Calculated properties

optPBE-vdW gives VCu in P21/m (remark: doubtful) a ⟨vF⟩ of 2.760 10⁵ m/s.

AM05 gives GaInTe2 in P4/mmm (under an applied pressure of 6 GPa) (remark: doubtful) a ⟨vF⟩ of 8.411 10⁵ m/s.

optB88-vdW gives LuIn2Al in P4/mmm (remark: doubtful) a ⟨vF⟩ of 7.172 10⁵ m/s.

r²SCAN gives AgLaMgCa in P4mm (remark: doubtful) a ⟨vF⟩ of 3.391 10⁵ m/s.

HSE06 gives MgAl3 in Pm-3m (remark: doubtful) a ⟨vF⟩ of 14.76 10⁵ m/s.

HSE06 gives Ni2MoW in Pm (remark: doubtful) a ⟨vF⟩ of 4.035 10⁵ m/s.

HSE06 gives Sc2RuPd in P4/mmm (on the lattice of Sc2RuNi) (remark: doubtful) a ⟨vF⟩ of 7.130 10⁵ m/s.

r²SCAN gives MgPt2Al in P4/mmm (remark: doubtful) a ⟨vF⟩ of 9.920 10⁵ m/s.

r²SCAN predicts that LaHf2Ni in P4/mmm (remark: doubtful) has a ⟨vF⟩ of 2.832 10⁵ m/s.

LAK predicts that RhTi2 in I4/mmm ((001) in-plane biaxial strain of -1.2%) has a ⟨vF⟩ of 4.447 10⁵ m/s, an E(ε) − E(0) of 4.458 meV/atom and an average in-plane normal stress (+ tensile, − compressive) of -3.487 GPa.

r2SCAN+SOC predicts that SnMg in Pm-3m (remark: doubtful) has a ⟨vF⟩ of 13.38 10⁵ m/s.

HSEsol+SOC gives ZnPt2Hf in P4/mmm (remark: doubtful) a ⟨vF⟩ of 6.993 10⁵ m/s.

r²SCAN gives ZnMoTa2 in P4/mmm (remark: doubtful) a ⟨vF⟩ of 3.849 10⁵ m/s.

PBEsol predicts that InZrMg2 in P4/mmm (remark: doubtful) has a ⟨vF⟩ of 4.207 10⁵ m/s.

WC gives InAuNi2 in P4/mmm (remark: doubtful) a ⟨vF⟩ of 3.848 10⁵ m/s.

PBEsol predicts that Ta3Si in I4/mmm (remark: doubtful) has a ⟨vF⟩ of 3.121 10⁵ m/s.

PBEsol predicts that BiHgP in P3m1 (remark: doubtful) has a ⟨vF⟩ of 8.342 10⁵ m/s.

r²SCAN predicts that Pt2InZn in Pmmm (remark: doubtful) has a ⟨vF⟩ of 8.787 10⁵ m/s.

HSE06+D3(BJ) gives TaS2 in R-3m (+4.5% shear strain between [11-20] and [1-100]) a ⟨vF⟩ of 6.737 10⁵ m/s, an E(ε) − E(0) of 9.584 meV/atom and a τ of 3.442 GPa.

HSE06 gives AuInAg2 in P4mm (remark: doubtful) a ⟨vF⟩ of 12.69 10⁵ m/s.

PBEsol predicts that Ti2SiGe in Cmmm (remark: doubtful) has a ⟨vF⟩ of 3.400 10⁵ m/s.

r2SCAN+SOC gives ZrCdGa2 in P4/mmm (remark: doubtful) a ⟨vF⟩ of 7.955 10⁵ m/s.

WC predicts that Ba2PtGa in R3m (remark: doubtful) has a ⟨vF⟩ of 2.571 10⁵ m/s.

PBEsol predicts that AlZnTa2 in I4/mmm (keeping the Ta2AuAl lattice) (remark: doubtful) has a ⟨vF⟩ of 5.332 10⁵ m/s, an ωp ∥ c of 4.205 eV and a ρλ along the c-axis of 16.21 10⁻¹⁶ Ω m².

PBEsol gives LiIr2Zr in P4/mmm (remark: doubtful) a ⟨vF⟩ of 4.972 10⁵ m/s.

OFR2 predicts that AgGe in Cmcm (remark: doubtful) has a ⟨vF⟩ of 8.956 10⁵ m/s.

LDA gives NiAs-type scandium monotelluride in P63/mmc (remark: doubtful) a ⟨vF⟩ of 3.175 10⁵ m/s.

MS1 predicts that GaInY2 in Amm2 (remark: doubtful) has a ⟨vF⟩ of 3.123 10⁵ m/s.

HSEsol gives GaNb in Cmcm ((010) in-plane biaxial strain of -1.5%) a ⟨vF⟩ of 5.072 10⁵ m/s, an E(ε) − E(0) of 8.219 meV/atom and an average in-plane normal stress (+ tensile, − compressive) of -5.546 GPa.

r2SCAN-L gives InBi (indium monobismuthide) in P4/nmm (biaxially strained by +2.4% in the (001) plane, cell otherwise fixed) a ⟨vF⟩ of 5.556 10⁵ m/s, an E(ε) − E(0) of 10.11 meV/atom and an average in-plane normal stress (+ tensile, − compressive) of 1.801 GPa.

WC gives CuAu I (-2.4% [001] uniaxial strain, lateral dimensions fixed) (remark: doubtful) a ⟨vF⟩ of 9.380 10⁵ m/s.

AM05 gives InIrY2 in P4/mmm (remark: doubtful) a ⟨vF⟩ of 3.414 10⁵ m/s.